DFT results

## thallium palladium fluoride TlPdF6 (P-1, triclinic)
r2SCAN results
electrons per atom (filled shells, F 2p): 5.6
band centre from the valence band top (filled shells, F 2p): -3.62 eV

## LaFeGa (C2/m)
r2SCAN results
elastic constant (C11): 93.1 GPa
elastic constant (C12): 51.1 GPa
elastic constant (C13): 25.4 GPa
elastic constant (C22): 136 GPa
elastic constant (C23): 35.2 GPa
elastic constant (C33): 78.5 GPa

## La-Rh-Ir-Ga compound La2RhIr3Ga4 (P-4m2, tetragonal)
r2SCAN results
mean Bader basin volume (La): 20.7 Å³
mean Bader basin volume (Rh): 19.3 Å³
mean Bader basin volume (Ir): 24.5 Å³
mean Bader basin volume (Ga): 13.8 Å³

## Ti2Se3 (P-31c)
HSE06 results
calculated least direct gap: 0.93 eV

## Cu2CoGa (P4/mmm)
r2SCAN results
shear modulus: 61.3 GPa
Young's modulus: 163 GPa
Poisson ratio: 0.33
density: 8.83 g/cm³
hydrostatic bulk modulus: 158 GPa
universal anisotropy index: 1.8

## cobalt nickel phosphide Co2NiP (I-4, tetragonal)
r2SCAN results
resistivity times mean free path along worst axis: 40.3 ×10⁻¹⁶ Ω m²
spin polarisation of current: 36 %

## Y-Sc-Cu compound Y2ScCu (P4mm, tetragonal)
r2SCAN results
resistivity times mean free path along worst axis: 42.0 ×10⁻¹⁶ Ω m²
spin polarisation of current: -10 %

## platinum germanide Pt3Ge (C2/m, monoclinic)
r2SCAN results
unscreened plasma energy of free electrons: 1.85 eV
least unscreened plasma energy over polarisations: 1.63 eV
lowest plasmon: 23.79 eV
sunlight absorbed by an opaque piece: 42 %
daylight through a 10 nm film: 15 %
width of hyperbolic range: 0.00 eV

## Sn2Mo15S19 (P63/m)
HSE06 results
sizes of the largest moments within atomic spheres (Mo): 0.24 μB

## SrZnAl (P-6m2)
r2SCAN results
mean Bader charge (Sr): 1.33 e
mean Bader charge (Zn): -1.06 e
mean Bader charge (Al): -0.28 e

## CsCmW2O8 (C2/c, monoclinic)
r2SCAN results
formation energy: -2.7 eV per atom

## MnRh2Cu (P4/mmm)
r2SCAN results
wavelength (dip in reflectance): 610 nm
reflectance (dip in reflectance): 62 %

## Y-Ru-Ga-Sn compound Y3RuGa3Sn2 (P-62m, hexagonal)
r2SCAN results
interband ε2 (0.5 eV): 21
interband ε2 (0.75 eV): 20
interband ε2 (1 eV): 24
interband ε2 (1.25 eV): 21
interband ε2 (1.5 eV): 28
interband ε2 (2 eV): 17

## In2Se (diindium selenide) (Cmcm, orthorhombic)
r2SCAN+rVV10 results
calculated band gap: 0.0 eV

## niobium aluminum boride Nb3AlB8 (P6/mmm, hexagonal)
r2SCAN results
bulk modulus: 255 GPa

## Fe-Sn compound Fe2Sn3 (P-4c2, tetragonal)
r2SCAN results
states at Fermi level with spin-orbit coupling: 0.09 per eV per atom